First-principles data

hybrid DFT (HSE06) predicts that an O-vacancy center near the interface of a nitrided SiO2 gate dielectric on polar-oriented 4H-SiC (2.0 Å into the amorphous SiO2 from interface 1, the Si face, (0001), of 4H-SiC against nitrided SiO2, at a site bonded to 2 Si) (remark: one site in one model; shallow levels aren't counted; the carrier is trapped on other atoms nearby; its rebonding leaves an atom further out short of a bond) has an equilibrium charge state at EF = EC in 4H-SiC of 0.00 e.